Formula; Symmetry; Theory; E_form [eV/atom]
Ga4Al2PSb3As2; P1; PET-OMat-S (machine-learned potential); -0.23